At the r²SCAN+U level, CoSbAsO₆ [P3̄1c] shows an energy above hull (E_hull) of 55 meV per atom, a mass density of 6.03 g/cm^3 and a DFT+SOC formation energy of -1.478 eV atom⁻¹.